DFT results

GAM gives Ga2AlB2P5 (R3m) (R3m order with 36% unlike pairs) (remark: doubtful: it includes the strain energy of another functional's geometry) a formation energy of 0.0 eV per atom.
Measurements on HgTe (F-43m) find a formation enthalpy of -33.89 kJ/mol. WC predicts that mercury(II) telluride (F-43m, cubic) has a formation energy of -0.2 eV per atom.